Computed values

the aqueous cleavage of the Ge-Si bond of GeH2(SiH3)-SiH3 (a cluster model of SiGe) by water (helped by F⁻), 3 further explicit waters, etchant at 1 mol/L, direct path with no adduct | ωB97M-V/SMD//B3LYP-D4 (remark: this method missed its lab check) | Gibbs energy of the reactant complex relative to the separated reactants (25 °C): 19.8 kJ/mol | Gibbs energy of the intermediate relative to the separated reactants (with the bond broken and a new group on the center, 25 °C): 168.9 kJ/mol | Gibbs energy of the product complex relative to the separated reactants (25 °C): 34.9 kJ/mol